LAK on r2SCAN geometries run on amorphous InGaZnO4 of low density (5.24 g/cm³), O atom (bonded to 1 Ga and 2 Zn; 3.02 Å from the defect) at an O vacancy holding two H (charge 0; as two H on metals; the missing O was bonded to 2 Ga and 1 Zn; nearest metals Ga at 1.7 Å, Ga at 1.9 Å, Zn at 3.4 Å, In at 3.9 Å and Ga at 4.1 Å) (remark: such values missed their lab check; a learned potential made the glass) finished: quadrupole coupling C_Q of ¹⁷O = 4.40 MHz
HSE06 on r2SCAN geometries run on non-crystalline In–Ga–Zn oxide with [In]:[Ga]:[Zn] = 5:1:3, O atom (bonded to 3 In and 1 Zn; 3.24 Å from the defect) at interstitial H (charge -1; as a hydroxyl; nearest metals In at 2.5 Å, In at 2.6 Å, In at 2.6 Å, In at 2.7 Å and Zn at 3.4 Å) (remark: such values missed their lab check; a learned potential made the glass; it may ionize in a larger cell; metals trap two of the electrons, and in HSE06 such forms are almost never as stable as charge +1; includes a lasting rearrangement of the glass) finished: quadrupole coupling C_Q of ¹⁷O = -2.41 MHz
HSE06 on r2SCAN geometries run on non-crystalline In–Ga–Zn oxide with [In]:[Ga]:[Zn] = 3:1:2, O atom (bonded to 2 In and 1 Ga at 1.83 to 2.11 Å), quenched structure 2, no defects (remark: such values missed their lab check; a learned potential made the glass) finished: quadrupole coupling C_Q of ¹⁷O = -4.78 MHz
r2SCAN meta-GGA run on amorphous In2O3, O atom (bonded to 3 In; to 4 In without the defect; 1.65 Å from the defect) at interstitial H (charge -1; as a hydroxyl; nearest metals In at 2.3 Å, In at 2.6 Å, In at 2.7 Å, In at 2.8 Å and In at 3.0 Å) (remark: such values missed their lab check; a learned potential made the glass; it may ionize in a larger cell; metals trap two of the electrons, and in HSE06 such forms are almost never as stable as charge +1; includes a lasting rearrangement of the glass) finished: quadrupole coupling C_Q of ¹⁷O = 2.37 MHz, field-gradient asymmetry η = 0.63
LAK on r2SCAN geometries run on non-crystalline In–Ga–Zn oxide with [In]:[Ga]:[Zn] = 1:2:1, O atom (bonded to 1 In, 2 Ga and 1 Zn; 3.45 Å from the defect) at an O vacancy holding one H (charge -1; as H on metal; the missing O was bonded to 1 Ga and 3 Zn; nearest metals Zn at 1.7 Å, Zn at 1.8 Å, Zn at 2.3 Å, Ga at 2.8 Å and In at 3.5 Å) (remark: such values missed their lab check; a learned potential made the glass; metals trap two of the electrons, and in HSE06 such forms are almost never as stable as charge +1; the sign means little, as η is near 1) finished: quadrupole coupling C_Q of ¹⁷O = -1.32 MHz
LAK on r2SCAN geometries run on amorphous In-Ga-O with In:Ga = 3:1, O atom (bonded to 3 In; 3.08 Å from the defect) at an O vacancy holding one H (charge -1; as H on metal; the missing O was bonded to 1 In and 2 Ga; nearest metals Ga at 1.7 Å, Ga at 1.9 Å, In at 2.0 Å, In at 3.2 Å and Ga at 3.2 Å) (remark: such values missed their lab check; a learned potential made the glass; it may ionize in a larger cell; metals trap two of the electrons, and in HSE06 such forms are almost never as stable as charge +1) finished: quadrupole coupling C_Q of ¹⁷O = 4.87 MHz
r2SCAN meta-GGA run on amorphous In-Zn-O with In:Zn = 1:3, O atom (bonded to 2 In and 2 Zn; 2.70 Å from the defect) at an O vacancy (charge 0; the missing O was bonded to 3 In and 1 Zn; nearest metals In at 2.0 Å, In at 2.0 Å, In at 2.7 Å, Zn at 2.7 Å and Zn at 2.9 Å) (remark: such values missed their lab check; a learned potential made the glass; it may ionize in a larger cell) finished: quadrupole coupling C_Q of ¹⁷O = -2.25 MHz, field-gradient asymmetry η = 0.37
r2SCAN meta-GGA run on amorphous In-Ga-O with In:Ga = 2:1, O atom (bonded to 4 In; 3.10 Å from the defect) at interstitial H (charge -1; as H on metal; nearest metals In at 1.9 Å, In at 1.9 Å, In at 2.8 Å, In at 3.0 Å and In at 3.3 Å) (remark: such values missed their lab check; a learned potential made the glass; usually not the lowest form at this charge; includes a lasting rearrangement of the glass) finished: quadrupole coupling C_Q of ¹⁷O = -2.48 MHz, field-gradient asymmetry η = 0.73
r2SCAN meta-GGA run on amorphous Ga-Zn-O with Ga:Zn = 1:1, O atom (bonded to 2 Ga and 2 Zn; 2.75 Å from the defect) at interstitial H (charge -1; as H on metal; nearest metals Zn at 1.6 Å, Ga at 2.6 Å, Zn at 2.6 Å, Zn at 3.0 Å and Ga at 3.1 Å) (remark: such values missed their lab check; a learned potential made the glass; usually not the lowest form at this charge) finished: quadrupole coupling C_Q of ¹⁷O = -3.63 MHz, field-gradient asymmetry η = 0.30
HSE06 on r2SCAN geometries run on non-crystalline In–Ga–Zn oxide with [In]:[Ga]:[Zn] = 1:3:6, O atom (bonded to 1 In, 1 Ga and 2 Zn at 1.86 to 2.35 Å), quenched structure 1, no defects (remark: such values missed their lab check; a learned potential made the glass) finished: quadrupole coupling C_Q of ¹⁷O = -2.97 MHz
r2SCAN meta-GGA run on non-crystalline In–Ga–Zn oxide with [In]:[Ga]:[Zn] = 1:1:2, O atom (bonded to 2 Ga and 1 Zn at 1.81 to 1.91 Å), quenched structure 4, no defects (remark: such values missed their lab check; a learned potential made the glass) finished: quadrupole coupling C_Q of ¹⁷O = 5.90 MHz, field-gradient asymmetry η = 0.18
LAK on r2SCAN geometries run on amorphous Ga-Zn oxide (Ga:Zn = 1:5), O atom (of a hydroxyl; neighbours Ga at 1.92 Å (which has 4 O), Zn at 2.01 Å (4 O); H at 0.985 Å; 0.99 Å from the defect) at interstitial H (charge -1; as a hydroxyl; nearest metals Ga at 2.4 Å, Zn at 2.5 Å, Zn at 2.5 Å, Zn at 2.6 Å and Zn at 3.0 Å) (remark: such values missed their lab check; a learned potential made the glass; it may ionize in a larger cell; metals trap two of the electrons, and in HSE06 such forms are almost never as stable as charge +1; includes a lasting rearrangement of the glass) finished: quadrupole coupling C_Q of ¹⁷O = -5.33 MHz, field-gradient asymmetry η = 0.58
HSE06 on r2SCAN geometries run on amorphous In-Ga-Zn oxide (In:Ga:Zn = 1:3:2), O atom (bonded to 1 In and 2 Ga; 2.54 Å from the defect) at an O vacancy holding two H (charge 0; as two H on metals; the missing O was bonded to 2 In, 1 Ga and 1 Zn; nearest metals In at 1.6 Å, Ga at 1.8 Å, Zn at 2.7 Å, In at 3.3 Å and Ga at 3.8 Å) (remark: such values missed their lab check; a learned potential made the glass; the structure isn't a minimum in HSE06; includes a lasting rearrangement of the glass) finished: quadrupole coupling C_Q of ¹⁷O = -3.72 MHz
LAK on r2SCAN geometries run on amorphous Ga₂O₃, O atom (bonded to 4 Ga; 3.08 Å from the defect) at an O vacancy holding two H (charge +2; as one H on metal and a hydroxyl; the missing O was bonded to 3 Ga; nearest metals Ga at 1.8 Å, Ga at 1.9 Å, Ga at 2.2 Å, Ga at 2.8 Å and Ga at 2.9 Å) (remark: such values missed their lab check; a learned potential made the glass) finished: quadrupole coupling C_Q of ¹⁷O = -2.07 MHz
HSE06 on r2SCAN geometries run on non-crystalline In–Ga–Zn oxide with [In]:[Ga]:[Zn] = 2:1:1, O atom (bonded to 1 In, 1 Ga and 1 Zn; 3.88 Å from the defect) at interstitial H (charge -1; as a hydroxyl; nearest metals In at 2.5 Å, In at 2.7 Å, Zn at 2.7 Å, In at 2.8 Å and Ga at 3.0 Å) (remark: such values missed their lab check; a learned potential made the glass; metals trap two of the electrons, and in HSE06 such forms are almost never as stable as charge +1; includes a lasting rearrangement of the glass) finished: quadrupole coupling C_Q of ¹⁷O = 5.74 MHz
LAK on r2SCAN geometries run on amorphous Ga-Zn oxide (Ga:Zn = 1:2), O atom (bonded to 1 Ga and 3 Zn; 3.05 Å from the defect) at interstitial H (charge +1; as a hydroxyl; nearest metals Zn at 2.3 Å, Ga at 2.4 Å, Ga at 2.8 Å, Zn at 3.0 Å and Zn at 3.1 Å) (remark: such values missed their lab check; a learned potential made the glass; includes a lasting rearrangement of the glass) finished: quadrupole coupling C_Q of ¹⁷O = -2.97 MHz
r2SCAN meta-GGA run on non-crystalline In–Ga–Zn oxide with [In]:[Ga]:[Zn] = 1:1:4, O atom (bonded to 1 In, 1 Ga and 1 Zn; 2.85 Å from the defect) at an O vacancy holding two H (charge 0; as two H on metals; the missing O was bonded to 1 In and 3 Zn; nearest metals Zn at 1.9 Å, Zn at 2.1 Å, Zn at 2.3 Å, In at 2.6 Å and Zn at 3.1 Å) (remark: such values missed their lab check; a learned potential made the glass) finished: quadrupole coupling C_Q of ¹⁷O = 4.23 MHz, field-gradient asymmetry η = 0.42
r2SCAN with semicore states run on non-crystalline In–Ga–Zn oxide with [In]:[Ga]:[Zn] = 10:1:1, O atom (bonded to 3 In at 2.05 to 2.15 Å), quenched structure 1, no defects (remark: such values missed their lab check; a learned potential made the glass) finished: quadrupole coupling C_Q of ¹⁷O = 3.56 MHz
LAK on r2SCAN geometries run on amorphous In-Ga-Zn oxide (In:Ga:Zn = 4:2:3), O atom (bonded to 4 In; 3.35 Å from the defect) at an O vacancy holding one H (charge -1; as H on metal; the missing O was bonded to 2 In and 2 Zn; nearest metals Zn at 1.8 Å, Zn at 1.9 Å, In at 2.1 Å, In at 2.5 Å and Zn at 3.6 Å) (remark: such values missed their lab check; a learned potential made the glass; it may ionize in a larger cell; metals trap two of the electrons, and in HSE06 such forms are almost never as stable as charge +1) finished: quadrupole coupling C_Q of ¹⁷O = 2.77 MHz